First-principles data

a dielectric-dependent hybrid+SOC predicts that SrHf0.75Ti0.25O3/Ba0.5Sr0.5ZrO3 on Ba0.5Sr0.5Zr0.75Sn0.25O3(001) (remark: this method failed a lab check: barrier for electrons) has an electron barrier from the first layer into the second of 0.591 eV.
HSE06+SOC gives GaSb/In0.375Al0.4375Ga0.1875As0.4375Sb0.5625, pseudomorphic on GaSb(001) an electron barrier from the first layer into the second of -0.0761 eV, a hole barrier from the first layer into the second of 0.390 eV, a theoretical first layer's gap of 0.589 eV and a theoretical second layer's gap of 0.903 eV.
HSE06+SOC predicts that Ga0.5625Al0.4375N/Al0.875In0.125N, pseudomorphic on Al0.875In0.125N(0001) has an electron barrier from the first layer into the second of 0.108 eV, a theoretical first layer's gap of 4.14 eV and a theoretical second layer's gap of 4.40 eV.
HSE06+SOC predicts that Al0.25In0.75P/Ga0.4375In0.5625As, pseudomorphic on InP(001) has an electron barrier from the first layer into the second of -0.656 eV, a hole barrier from the first layer into the second of -0.502 eV, a theoretical first layer's gap of 1.76 eV and a theoretical second layer's gap of 0.601 eV.
HSE06+SOC gives Ga0.875In0.125As/In0.1875Al0.375Ga0.4375As0.75Sb0.25, pseudomorphic on GaAs(001) an electron barrier from the first layer into the second of 0.375 eV, a hole barrier from the first layer into the second of -0.230 eV, a theoretical first layer's gap of 1.09 eV and a theoretical second layer's gap of 1.23 eV.
HSE06+SOC predicts that GaN/Al0.8125In0.1875N, pseudomorphic on ZnO(0001) has an electron barrier from the first layer into the second of 0.387 eV, a theoretical first layer's gap of 3.04 eV and a theoretical second layer's gap of 3.67 eV.
HSE06+SOC predicts that Ga0.4375In0.5625As/In0.5625Al0.0625Ga0.375As0.8125Sb0.1875, pseudomorphic on InP(001) has an electron barrier from the first layer into the second of 0.104 eV, a hole barrier from the first layer into the second of -0.226 eV, a theoretical first layer's gap of 0.601 eV and a theoretical second layer's gap of 0.480 eV.
HSE06+SOC predicts that Ge/Zn0.875Mg0.125S0.125Se0.875, pseudomorphic on GaAs(110) (remark: this method failed a lab check: barrier for electrons) has an electron barrier from the first layer into the second of 0.0810 eV.